DFT results

| formula | symmetry | functional | remark | result |
|---|---|---|---|---|
| GeSnO₃ | #38 | PET-OMat-S (machine-learned potential) | - | mean atomic volume 14 Å³ per atom |
| BaPbZr2O6 | Pmm2 | SevenNet-0 (machine-learned potential) | without LO-TO splitting | maximum zone-center phonon frequency (no LO-TO splitting) 679 1/cm |